1. a free-standing (100) film of 4 cation layers cut from anatase (I41/amd) TiO2, bare: one-shot HSE06 on r2SCAN+rVV10 orbitals and geometries (remark: not checked against measurements; these methods wrongly put other TiO2 phases below rutile) energy difference ΔE relative to the bulk tetragonal rutile (P42/mnm) phase 259.5 meV per cation, parent-crystal energy referenced to the bulk P42/mnm rutile phase -90.5 meV per cation